DFT results

DFT (r2SCAN) predicts that oxygen vacancy occupied by one hydrogen atom in amorphous InGaZnO4 (quench rate 3 K/ps) (total charge -1, r(Ga–H) = 1.53 Å, r(H···O) = 2.53 Å to the nearest O) (remark: a learned potential made the glass; this method's wavenumbers just missed their lab check) has a highest-frequency H vibrational mode (harmonic) of 2068 1/cm and a Q_B(H) of -0.46 e.